## OH-terminated α-cristobalite SiO2(101) with 4.9 single Si-OH groups per nm², band of the Hf-S stretch of SH bonded to Hf (mixed with the torsion of SH bonded to Hf; one mode per cell) at the reacting site after the step O-HfBr3* + H2S → O-HfBr2(SH)* + HBr (earlier: HfBr4 binds at O-H and loses Br as HBr), cell covering 1.6 square nanometres
GGA-PBEsol results
remark: such values missed their lab check in r2SCAN+rVV10; the product may have lower forms; less sure, as it couples to atoms that were held
wave number (harmonic): 334 cm⁻¹